Calculated properties

With PBEsol ΔSCF on r²SCAN+rVV10 geometries, we obtain for a surface Ru atom (bonded to 6 Al and 4 Ru, and to Si of the adsorbate; 0.1 Å above the adsorbate-free surface's top heavy atom; one of 2 alike) beside intact adsorbed SiH2 on pristine RuAl(110) (surface concentration Γ = 1.00 nm⁻²) (remark: its lab check passed, but had no case like this; its calibration, in a metal, may not carry over; at best metastable, as a reacted form is lower) a Ru 3d5/2 core-level binding energy relative to E_F (calibrated against one experimental peak) of 278.79 eV.